Calculated properties

Task: estimate the evGW0 from PBE result for cesium peroxide [No. 71].
Answer: least direct gap by evGW0 4.12 eV

Task: estimate the evGW0 from r2SCAN result for Zn6SnO8 [No. 225].
Answer: least direct gap by evGW0 3.56 eV

Q: What does evGW0 from r2SCAN give for HgZn2S3 [No. 44]?
A: The least direct gap by evGW0 is 2.36 eV.

Task: estimate the evGW0 from PBE result for Ca2BeN2 [I4/mmm].
Answer: least direct gap by evGW0 2.49 eV

Task: estimate the evGW0 from r2SCAN result for Cs2TeSe4 [No. 63].
Answer: least direct gap by evGW0 2.24 eV

Q: What does evGW0 from r2SCAN give for Mg2VN3 [C2/m]?
A: The least direct gap by evGW0 is 1.35 eV.

Q: What does evGW0 from r2SCAN give for Cs3As5O9 [No. 157]?
A: The least direct gap by evGW0 is 5.92 eV.

Q: What does evGW0 from r2SCAN give for LiAlW2O8 [No. 115]?
A: The least direct gap by evGW0 is 7.27 eV.